Computed values

the intermediate in the aqueous cleavage of the Si-C bond of Si(OH)3-CH3 (a cluster model of a low-k organosilicate) by OH⁻, 1 further explicit water, etchant at 1 mol/L, associative path; at this point: adduct by B3LYP-D4/C-PCM -> Si-C distance (bond to the leaving group) 1.889 Å
transition state of the gas-phase reaction Mo(MeCp)(CO)2(NO) + SiH(OSiH3)3 → MoH(CO)2(NO) + Si(OSiH3)3(cyclo[C(CH3)CHCHCHCH]), singlet path; second reactant: a molecular model of a hydride; surface modeled: silica by ωB97X-D3(BJ) -> Si-C distance (forming bond) 2.03 Å, Si-C Mayer bond order (forming bond) 0.72
intermediate in the aqueous oxidation of the Si-C bond of Si(OH)2F-CH2SiH3 (a cluster model of SiC or SiCO) by peracetic acid, 3 further explicit waters, etchant at 1 mol/L, multistep oxidation; at this point: adduct by B3LYP-D4/C-PCM -> Si-C distance (bond to the leaving group) 1.875 Å
first transition state in the aqueous oxidation of the Si-C bond of Si(OH)F2-CH3 (a cluster model of a low-k organosilicate) by peracetic acid, 3 further explicit waters, etchant at 1 mol/L, multistep oxidation; at this point: 2 Si-O bonds form and 3 H transfers by B3LYP-D4/C-PCM -> Si-C distance (bond to the leaving group) 1.877 Å, magnitude of the imaginary frequency 392 cm-1
the gas-phase insertion Si(CH3)3(N(CH3)2) + SiHCl → CH3N(CH3)Si(CH3)2SiHClCH3 by ωB97X-D3(BJ) -> Si-C distance (reacting bond in the first reactant) 1.87 Å, Si-C Mayer bond order (reacting bond in the first reactant) 1.13, Hirshfeld charge on the Si in the first reactant 0.41 e
the first intermediate in the aqueous cleavage of the Si-C bond of Si(OH)F2-CH3 (a cluster model of a low-k organosilicate) by F⁻ with NH4⁺, 3 further explicit waters, etchant at 1 mol/L, its parts already together, associative path; at this point: adduct by B3LYP-D4/C-PCM -> Si-C distance (bond to the leaving group) 1.863 Å
first transition state in the aqueous cleavage of the Si-C bond of Si(OH)3-CH3 (a cluster model of a low-k organosilicate) by F⁻, 4 further explicit waters, etchant at 1 mol/L, associative path; at this point: Si-F forms by B3LYP-D4/C-PCM -> Si-C distance (bond to the leaving group) 1.856 Å, magnitude of the imaginary frequency 160 cm-1, Si-F distance (forming bond) 2.275 Å, angle between the forming bond and the bond to the leaving group 85 degrees
SiF3-C2H5 in water, prior to attack on the bond marked by the dash by B3LYP-D4/C-PCM -> Si-C distance (bond to the leaving group) 1.823 Å
second transition state in the aqueous oxidation of the Si-C bond of Si(OH)2F-CH3 (a cluster model of a low-k organosilicate) by H2O2 with F⁻, 3 further explicit waters, etchant at 1 mol/L, its parts already together, multistep oxidation; at this point: C-O forms, Si-C breaks, O-O breaks and H transfer by B3LYP-D4/C-PCM -> Si-C distance (bond to the leaving group) 2.003 Å, magnitude of the imaginary frequency 567 cm-1
first transition state in the aqueous cleavage of the Si-C bond of Si(OH)3-C6H5 (a cluster model of a low-k film, as made or after a plasma) by acid hydrolysis with H3O⁺, 3 further explicit waters, etchant at 1 mol/L, direct path with no adduct; at this point: H transfer by B3LYP-D4/C-PCM -> Si-C distance (bond to the leaving group) 1.925 Å, magnitude of the imaginary frequency 640 cm-1
second transition state in the aqueous oxidation of the Si-C bond of Si(OSiH3)2(OH)-CH3 (a cluster model of a low-k organosilicate) by HO2⁻, 3 further explicit waters, etchant at 1 mol/L, multistep oxidation; at this point: C-O forms, Si-C breaks, O-O breaks and H transfer by B3LYP-D4/C-PCM -> Si-C distance (bond to the leaving group) 2.084 Å, magnitude of the imaginary frequency 551 cm-1
the second transition state in the aqueous cleavage of the Si-C bond of SiF3-CH2F (a cluster model of a low-k film, as made or after a plasma) by HF, 3 further explicit waters, etchant at 1 mol/L, associative path; at this point: Si-C breaks and H transfer by B3LYP-D4/C-PCM -> Si-C distance (bond to the leaving group) 2.289 Å, magnitude of the imaginary frequency 1331 cm-1
transition structure for the gas-phase insertion reaction between SiCl(CH3)3 and GeH2 to give CH3GeH2SiCl(CH3)CH3, on the singlet potential energy surface by ωB97X-D3(BJ) -> Si-C distance (breaking bond) 2.15 Å, Si-C Mayer bond order (breaking bond) 0.63, Si-Ge distance (forming bond) 2.42 Å, Si-Ge Mayer bond order (forming bond) 0.73, Ge-C distance (forming bond) 2.30 Å, Ge-C Mayer bond order (forming bond) 0.51
the transition state of the gas-phase reaction Ru(cyclo[CHCHCHCHN])(EtCp) + Si(CH3)(OSiH3)3 → Ru(cyclo[CHCHCHCHN])(CH3) + Si(OSiH3)3(cyclo[C(CH2CH3)CHCHCHCH]), singlet path, step 2 of 2; second reactant: a molecular model of a methyl; surface modeled: a low-k organosilicate by ωB97X-D3(BJ) -> Si-C distance (bond that the reaction forms) 2.05 Å, Si-C Mayer bond order (bond that the reaction forms) 0.72
first transition state in the aqueous cleavage of the Si-C bond of SiF3-CH2Cl (a cluster model of a low-k film, as made or after a plasma) by HF, 3 further explicit waters, etchant at 1 mol/L, associative path; at this point: Si-F forms, Si-O forms and H transfer by B3LYP-D4/C-PCM -> Si-C distance (bond to the leaving group) 1.891 Å, magnitude of the imaginary frequency 99 cm-1